Calculated properties

Calculations on Co(CH<sub>2</sub>CHCH<sub>2</sub>)(CO)<sub>2</sub>(ads) → Co(CH<sub>2</sub>CHCH<sub>2</sub>)(CO)(ads) + CO(ads) on mixed-terminated (Al/Co) CoAl(110) with harmonic transition-state theory on RPBE//rev-vdW-DF2 (remark: an earlier saddle may be higher) yield a log₁₀ of the forward rate constant k<sub>f</sub> (s⁻¹) at 200 °C of 10.8, a log₁₀ of the forward rate constant k<sub>f</sub> (s⁻¹) at 300 °C of 11.2, a log₁₀ of the forward rate constant k<sub>f</sub> (s⁻¹) at 400 °C of 11.5 and a log10 k<sub>b</sub> (s⁻¹ per site, unit coverages) at 300 °C of 11.6.
With harmonic transition-state theory on optB88-vdW//rev-vdW-DF2, we obtain for the reaction SiBr4* → SiBr3* + Br* on Si-terminated tetragonal MoSi2(112) (remark: the same calculation in rev-vdW-DF2 missed its lab check on barriers) a log₁₀ of the forward rate constant k<sub>f</sub> (s⁻¹) at 200 °C of 9.7, a log₁₀ of the forward rate constant k<sub>f</sub> (s⁻¹) at 300 °C of 10.3, a log₁₀ of the forward rate constant k<sub>f</sub> (s⁻¹) at 400 °C of 10.8, a log10 k<sub>b</sub> (s⁻¹ per site, unit coverages) at 300 °C of -4.3 and a common logarithm of the reaction probability per molecule striking the surface from the gas at 300 °C of -1.0.
Calculations on the reaction CH3CH2CHC* → CH3CHCHC* + H* on Rh(211) with harmonic transition-state theory on optB88-vdW//rev-vdW-DF2 (remark: the same calculation in rev-vdW-DF2 missed its lab check on barriers) yield a log₁₀ of the forward rate constant k<sub>f</sub> (s⁻¹) at 200 °C of 10.9, a log₁₀ of the forward rate constant k<sub>f</sub> (s⁻¹) at 300 °C of 11.1, a log₁₀ of the forward rate constant k<sub>f</sub> (s⁻¹) at 400 °C of 11.4 and a log10 k<sub>b</sub> (s⁻¹ per site, unit coverages) at 300 °C of 6.8.
Calculations on the reaction CH2C(O)CHC(CH2)O* → CH2C(O)CHC(CH)O* + H* on Mo(111) with harmonic transition-state theory on optB88-vdW//rev-vdW-DF2 (remark: the same calculation in rev-vdW-DF2 missed its lab check on barriers) yield a log₁₀ of the forward rate constant k<sub>f</sub> (s⁻¹) at 200 °C of 3.8, a log₁₀ of the forward rate constant k<sub>f</sub> (s⁻¹) at 300 °C of 5.4, a log₁₀ of the forward rate constant k<sub>f</sub> (s⁻¹) at 400 °C of 6.5 and a log10 k<sub>b</sub> (s⁻¹ per site, unit coverages) at 300 °C of 4.5.
With harmonic transition-state theory on r2SCAN+rVV10//rev-vdW-DF2, we obtain for the reaction SiCl(CH3)3* → Si(CH3)3* + Cl* on Ru(0001) (remark: the same calculation in rev-vdW-DF2 missed its lab check on barriers) a log₁₀ of the forward rate constant k<sub>f</sub> (s⁻¹) at 200 °C of 6.1, a log₁₀ of the forward rate constant k<sub>f</sub> (s⁻¹) at 300 °C of 7.1, a log₁₀ of the forward rate constant k<sub>f</sub> (s⁻¹) at 400 °C of 7.9, a log10 k<sub>b</sub> (s⁻¹ per site, unit coverages) at 300 °C of -4.6 and a common logarithm of the reaction probability per molecule striking the surface from the gas at 300 °C of -1.4.
Calculations on the reaction C2H2* → 2 CH* on Si-terminated MnP-type RhSi(011) (axes b < a < c) with harmonic transition-state theory on RPBE//rev-vdW-DF2 yield a log₁₀ of the forward rate constant k<sub>f</sub> (s⁻¹) at 200 °C of -13.7, a log₁₀ of the forward rate constant k<sub>f</sub> (s⁻¹) at 300 °C of -9.0, a log₁₀ of the forward rate constant k<sub>f</sub> (s⁻¹) at 400 °C of -5.7, a log10 k<sub>b</sub> (s⁻¹ per site, unit coverages) at 300 °C of 4.2 and a common logarithm of the reaction probability per molecule striking the surface from the gas at 300 °C of -12.7.
Calculations on the loss of one I atom from adsorbed SiH<sub>3</sub>I to the Ni/Si-terminated NiSi(111) surface, leaving SiH<sub>3</sub>* and I* with harmonic transition-state theory on rev-vdW-DF2 (remark: this method missed its lab check on barriers; the saddle is mainly another motion than the bond's breaking) yield a log₁₀ of the forward rate constant k<sub>f</sub> (s⁻¹) at 200 °C of 9.8, a log₁₀ of the forward rate constant k<sub>f</sub> (s⁻¹) at 300 °C of 10.1, a log₁₀ of the forward rate constant k<sub>f</sub> (s⁻¹) at 400 °C of 10.4, a log10 k<sub>b</sub> (s⁻¹ per site, unit coverages) at 300 °C of -1.7 and a common logarithm of the reaction probability per molecule striking the surface from the gas at 300 °C of -1.1.
With harmonic transition-state theory on r2SCAN+rVV10//rev-vdW-DF2, we obtain for decomposition of surface-bound CH<sub>3</sub>C(O)CC(CH<sub>3</sub>)O to CH<sub>3</sub>C(C)O* and CH<sub>3</sub>CO* on Ru/Si-terminated CsCl-type RuSi (110) (remark: the same calculation in rev-vdW-DF2 missed its lab check on barriers) a log₁₀ of the forward rate constant k<sub>f</sub> (s⁻¹) at 200 °C of 2.2, a log₁₀ of the forward rate constant k<sub>f</sub> (s⁻¹) at 300 °C of 3.9, a log₁₀ of the forward rate constant k<sub>f</sub> (s⁻¹) at 400 °C of 5.1 and a log10 k<sub>b</sub> (s⁻¹ per site, unit coverages) at 300 °C of 7.5.
With harmonic transition-state theory on RPBE//rev-vdW-DF2, we obtain for the CH<sub>2</sub>NC* → CH<sub>2</sub>* + CN* reaction on nickel-terminated δ-Ni<sub>2</sub>Si(100) (axes b < a < c) a log₁₀ of the forward rate constant k<sub>f</sub> (s⁻¹) at 200 °C of 4.5, a log₁₀ of the forward rate constant k<sub>f</sub> (s⁻¹) at 300 °C of 6.0, a log₁₀ of the forward rate constant k<sub>f</sub> (s⁻¹) at 400 °C of 7.0 and a log10 k<sub>b</sub> (s⁻¹ per site, unit coverages) at 300 °C of 3.0.
Calculations on the reaction C2H6* → 2 CH3* on Co/Si-terminated CoSi2(110) with harmonic transition-state theory on optB88-vdW//rev-vdW-DF2 (remark: the same calculation in rev-vdW-DF2 missed its lab check on barriers) yield a log₁₀ of the forward rate constant k<sub>f</sub> (s⁻¹) at 200 °C of -14.8, a log₁₀ of the forward rate constant k<sub>f</sub> (s⁻¹) at 300 °C of -10.3, a log₁₀ of the forward rate constant k<sub>f</sub> (s⁻¹) at 400 °C of -7.1, a log10 k<sub>b</sub> (s⁻¹ per site, unit coverages) at 300 °C of -10.5 and a common logarithm of the reaction probability per molecule striking the surface from the gas at 300 °C of -21.8.
With harmonic transition-state theory on r2SCAN+rVV10//rev-vdW-DF2, we obtain for the SiI<sub>3</sub>CH<sub>2</sub>CHCH<sub>2</sub>* → CH<sub>2</sub>CHCH<sub>2</sub>* + SiI<sub>3</sub>* step on the Si-terminated IrSi(011) surface, indexed with b < a < c (remark: the same calculation in rev-vdW-DF2 missed its lab check on barriers) a log₁₀ of the forward rate constant k<sub>f</sub> (s⁻¹) at 200 °C of 3.1, a log₁₀ of the forward rate constant k<sub>f</sub> (s⁻¹) at 300 °C of 5.0, a log₁₀ of the forward rate constant k<sub>f</sub> (s⁻¹) at 400 °C of 6.4, a log10 k<sub>b</sub> (s⁻¹ per site, unit coverages) at 300 °C of -9.6 and a common logarithm of the reaction probability per molecule striking the surface from the gas at 300 °C of 0.0.
Calculations on the elementary step cyclo[CH<sub>2</sub>CHCHCHCHCHCHCH]* ⟶ cyclo[CCHCH<sub>2</sub>CHCHCHCHCH]* + H* on the Al-terminated (001) facet of θ-phase CuAl<sub>2</sub> with harmonic transition-state theory on r2SCAN+rVV10//rev-vdW-DF2 (remark: the same calculation in rev-vdW-DF2 missed its lab check on barriers; the surface itself rearranges) yield a log₁₀ of the forward rate constant k<sub>f</sub> (s⁻¹) at 200 °C of -2.4, a log₁₀ of the forward rate constant k<sub>f</sub> (s⁻¹) at 300 °C of 0.3, a log₁₀ of the forward rate constant k<sub>f</sub> (s⁻¹) at 400 °C of 2.2 and a log10 k<sub>b</sub> (s⁻¹ per site, unit coverages) at 300 °C of 3.6.